r2SCAN meta-GGA gives Pd4ZrMg3 [No. 123] a lattice parameter along the a axis of 3.132 Å and a c of 13.37 Å.